Simulation summary

Q: What does r2SCAN+rVV10 with HSE06 band edges give for interstitial H in BaYCuTe2Se in Cmcm?
A: The number of singly occupied orbitals in the +1 charge state is 0.00, the number of singly occupied orbitals in the 0 charge state is 1 and the number of singly occupied orbitals in the -1 charge state is 0.00.